Calculations on a neutral N vacancy in Sr3FeN3 (strontium iron nitride) (P63/m) (28-atom supercell, referenced to the pure elements) with SevenNet-0 (machine-learned potential) yield a formation energy of 2.26 eV.